{"formula": "Mo(110) (clean surface)", "case": "surface Mo atom (bonded to 10 Mo, and to O of the adsorbate; level with the adsorbate-free surface's top heavy atom; one of 2 alike) beside intact adsorbed hexafluoroacetylacetone (enol), coverage 0.89 × 10¹⁴ cm⁻²", "xc": "r²SCAN+rVV10", "length of the shortest molybdenum–molybdenum bond [Å]": 2.62, "largest bond length d(Mo–Mo) [Å]": 3.20, "Mo–O bond length to the adsorbate [Å]": 2.56}